Calculated properties

| Formula | Space group | System | expt. | Method | Remark | Result |
|---|---|---|---|---|---|---|
| Bi12HfO20 | I23 | +3.6% biaxial strain in the (001) plane, other dimensions held | - | r2SCAN | - | direction-averaged hole mass mh (harmonic mean) 1.485 m_0; E_strained − E_unstrained 16.57 meV atom⁻¹; avg. in-plane stress (+ = tension) 4.397 GPa |
| Co4 Sn1 U1 | F-43m, cubic | - | - | MGGAC | - | electronic density of states near the Fermi level (within about 0.2 eV) 0.976 states/eV per atom |
| Zn3P2O8 | P-1 | - | - | r2SCAN | - | electron effective mass m* 0.43 m_0 |
| Ag1 In5 Y6 | Cmmm, orthorhombic | +1.6% uniaxial deformation along [001] | - | WC | - | electronic density of states near the Fermi level (within about 0.4 eV) 0.670 states/eV per atom |
| Ba1 O6 Pb1 Zr2 | Amm2, orthorhombic | - | - | SevenNet-l3i5 (machine-learned potential) | - | bulk modulus 122 GPa |
| A15 Nb3Au | - | - | - | optB88-vdW | - | bulk modulus 191 GPa |
| Ba3 Fe2 Ge1 O9 | P-3m1, trigonal | - | - | SevenNet-l3i5 (machine-learned potential) | - | single-crystal elastic constant C44 37.01 GPa; Poisson's ratio νH in the Hill approximation 0.336; longitudinal sound speed in the polycrystalline material 5.328 km s⁻¹; polycrystalline shear wave velocity 2.646 km s⁻¹; Debye temperature from elastic wave velocities 374.0 K |
| Se6 Si5 | C2/m, monoclinic | - | - | HSE06 | doubtful: it includes the strain energy of another functional's geometry | formation energy 0.02 eV per atom |
| ordered Sr0.75Ca0.25O3 | C2, monoclinic | shear strain of +3.6% between the [010] and [001] directions | - | PBEsol | - | electron effective mass m* 1.38 m_0 |
| Mg2 N4 Ti1 Zr1 | P2/m, monoclinic | - | - | r2SCAN | - | a-axis lattice constant 5.365 Å; lattice constant b 3.120 Å; lattice parameter c 5.392 Å; D_calc 4.758 g/cm³; average nearest-neighbor distance 2.159 Å; lattice angle β of the conventional cell 109.5 ° |
| Ni3 Rh2 | Immm, orthorhombic | - | - | r2SCAN | - | electronic density of states near the Fermi level (within about 0.2 eV) 1.031 states/eV per atom; spin polarization near the Fermi level -61.26 %; largest atomic spin magnetic moment 0.881 Bohr magnetons |
| Fe5 Hg1 | Cmmm, orthorhombic | - | - | r2SCAN | - | calculated band gap 0.00 eV |
| SBN50 (BaSrNb4O12) | P2/m, monoclinic | +2.4% (100) biaxial strain | unstrained Ba0.5Sr0.5Nb2O6 (alloy, P4bm): smallest direct gap 4.4 eV (photoelectrolysis quantum efficiency) | LAK | - | calculated minimum vertical band gap 3.529 eV |
| L12 PtCu3 | - | - | - | r2SCAN-L | - | electronic density of states near the Fermi level (within about 0.2 eV) 0.426 states/eV per atom |
| S10 V4 Zr1 | P-3m1, trigonal | -3% (0001) biaxial strain | - | LDA | - | magnetic moment 0.00 μ_B/atom |
| As3 P1 Si2 Zn2 | C2, monoclinic | - | - | PBEsol | - | mean atomic volume 20.7 A^3/atom |